Simulation summary

HSE06 ΔSCF on r²SCAN geometries predicts that an O atom (neighbours Ga at 1.95 Å (which has 5 O), Zn at 2.02 Å (5 O), Zn at 2.04 Å (4 O), In at 2.25 Å (5 O)) in InGaZnO4 quenched into the amorphous state at 270 K ps⁻¹ (defect-free, melt-quenched sample 5) (remark: not checked against measurements; a learned potential made the glass) has an oxygen 1s core-level binding energy minus its mean value in the film without defects of -0.20 eV.